First-principles data

compound & symmetry & case & theory & remark & result \\
\hline
ordered In₀.₁₂₅Ga₀.₈₇₅N & #8 & evaluated at temperature T = 600 K & r²SCAN & - & cubic forces at classical thermal displacements percent of harmonic 19; four phonon percent of heat carrying phonons scattering 12 \\
arsenopyrite-type RuSbTe & P21/c & - & r²SCAN + spin-orbit coupling & The undoped crystal's own electrons and holes change the coefficient by 10 μV/K or more up to 10¹⁸ per cm³ at 600 K and up to 10¹⁹ at 900 K, and the second set's often at heavier doping and lower temperature too. Those values hang on the gap, and on giving electrons and holes the same relaxation time. r2SCAN usually makes a gap too narrow. HSE06 gives these bands a gap of 1.05 eV & undoped carriers of each sign (600 K) 3e+17 per cm³; undoped carriers of each sign (900 K) 5.9e+18 per cm³ \\
MgBeTe₂ & #122 & - & r²SCAN+rVV10 and r²SCAN & - & strongest Raman line 128 cm-1; strongest Raman line percent of area 37; strongest Raman line efficiency 220 ×10⁻⁹ per cm per sr; total Raman efficiency 600 ×10⁻⁹ per cm per sr; mean electronic permittivity 5.96 \\
Ta₅B₆ & #65 & evaluated at temperature T = 600 K & r²SCAN & - & frequency below which heat is carried (50%) 125 cm-1; frequency below which heat is carried (90%) 191 cm-1 \\
CaFeOSe & #36 & evaluated at temperature T = 300 K & r²SCAN & - & cubic forces at classical thermal displacements percent of harmonic 22; four phonon percent of heat carrying phonons scattering 9; tunnelling percent of conductivity 3 \\
SrZrN₂ & #166 & - & r²SCAN & - & mean polar phonon 65 meV; mean phonon 36 meV \\
GeSiSe₃ & #162 & evaluated at temperature T = 300 K & r²SCAN+rVV10 & - & frequency below which heat is carried in 100 nm grains (50%) 43 cm-1; frequency below which heat is carried in 100 nm grains (90%) 96 cm-1 \\
CsYZnTe₃ & #63 & - & r²SCAN+rVV10 & - & rms displacement along one axis at 298 K (Cs) 0.159 Å; rms displacement along one axis at 298 K (Y) 0.115 Å; rms displacement along one axis at 298 K (Zn) 0.133 Å; rms displacement along one axis at 298 K (Te) 0.116 Å \\
Co4SnSe8 & F-43m & at 600 K & r²SCAN & - & frequency below which heat is carried (50%) 45 cm-1; frequency below which heat is carried (90%) 79 cm-1 \\
HfSb & P213 & - & r²SCAN & - & mean on site force constant (Hf) 150 N/m; mean on site force constant (Sb) 148 N/m \\
NiRuF₆ & #148 & - & r²SCAN+U and HSE06 & - & strongest infrared line 555 cm-1; strongest infrared line's intensity 1355 km/mol; total infrared intensity 2576 km/mol; highest polar longitudinal frequency 682 cm-1 \\
Ag2GeSe2S & Cmc21 & electrons & HSE06 + spin-orbit coupling & - & Seebeck coefficient at 900 K (doping 1e+18 per cm³) -407 μV/K; Seebeck coefficient at 900 K (doping 1e+19 per cm³) -220 μV/K; Seebeck coefficient at 900 K (doping 1e+20 per cm³) -85 μV/K \\
YFeW₂O₈ & #2 & evaluated at temperature T = 300 K & r²SCAN+U & - & lattice thermal conductivity within one 100 nm grain (a) 2.8 W/(m K); lattice thermal conductivity within one 100 nm grain (b) 1.8 W/(m K); lattice thermal conductivity within one 100 nm grain (c) 1.9 W/(m K) \\
V₅W₃O₂₀ & #1 & - & r²SCAN+U and HSE06 & signs depend on the cell's orientation & piezoelectric stress coefficient (e11) -0.23 C/m²; piezoelectric stress coefficient (e12) 0.08 C/m²; piezoelectric stress coefficient (e13) 0.05 C/m²; piezoelectric stress coefficient (e14) 0.01 C/m²; piezoelectric stress coefficient (e15) 0.00 C/m²; piezoelectric stress coefficient (e16) 0.00 C/m² \\
NaCl-type SnSe & - & n-type conduction & r²SCAN + spin-orbit coupling & The undoped crystal's own electrons and holes change the coefficient by 10 μV/K or more up to 10¹⁸ per cm³ at 300 K, up to 10¹⁹ at 600 K and up to 10²⁰ at 900 K, and the second set's often at heavier doping and lower temperature too. Those values hang on the gap, and on giving electrons and holes the same relaxation time. r2SCAN usually makes a gap too narrow. HSE06 gives these bands a gap of 0.20 eV & Seebeck coefficient at 600 K (doping 1e+18 per cm³) -44 μV/K; Seebeck coefficient at 600 K (doping 1e+19 per cm³) -126 μV/K; Seebeck coefficient at 600 K (doping 1e+20 per cm³) -165 μV/K; Seebeck coefficient at 600 K (doping 1e+21 per cm³) -57 μV/K \\
SrTiO₃ & #11 & holes in the valence band & HSE06 + spin-orbit coupling & - & Seebeck coefficient at 900 K (doping 1e+18 per cm³) 821 μV/K; Seebeck coefficient at 900 K (doping 1e+19 per cm³) 623 μV/K; Seebeck coefficient at 900 K (doping 1e+20 per cm³) 424 μV/K; Seebeck coefficient at 900 K (doping 1e+21 per cm³) 228 μV/K \\